DFT results

Task: estimate the LAK result for Nowotny–Juza lithium zinc phosphide.
Answer: theoretical excess of the least direct gap over the band gap in LAK 0.73 eV

Q: What does LAK give for L21 Ru<sub>2</sub>TiGe?
A: The theoretical excess of the least direct gap over the band gap in LAK is 0.38 eV.